First-principles data

Calculations on Ca3InP (C2/m, monoclinic) with r2SCAN+rVV10 yield a DOS at the Fermi level of 0.30 per eV per atom. With r2SCAN+rVV10, we obtain for La4PdSSe2 (P2/m, monoclinic) a DOS at the Fermi level of 0.58 per eV per atom. With r2SCAN, we obtain for Fe3NiV12 (Pmmm, orthorhombic) a DOS at the Fermi level of 0.67 per eV per atom. Calculations on C3HfTi2 (P-3m1, trigonal) with r2SCAN yield a DOS at the Fermi level of 0.13 per eV per atom.